SOGGA run on Nb4B2SnP [#187], neutral V_P, 32-atom cell finished: near-Fermi-level density of states (DOS, window half-width ≈ 0.4 eV) = 0.444 states/eV per atom